Simulation summary

formula & space group & system & functional & result & experimental value \\
\hline
baddeleyite-type TiO2 & P21/c & - & evGW0@r2SCAN & calculated widest band gap in the vicinity of the Fermi level 3.935 eV; calculated energy gap between occupied and unoccupied states 3.935 eV & TiO2 (phase not stated): band gap 3.0 eV (298 K) \\
Ti₅NbSi₆ & #71 & neutral carbon interstitial (Cᵢ), 24-atom cell, μ_i = μ_i(pure element) & DFT-PBEsol & formation energy E_f 1.76 eV & - \\